{"formula": "CsGa₆", "sg": "Pm3̄m", "xc": "LAK", "calculated band gap [eV]": 0.00}
{"formula": "ordered W₁.₅Mo₁.₅Ni", "sg": "P4mm", "xc": "r²SCAN", "volume [Å³/atom]": 14.4}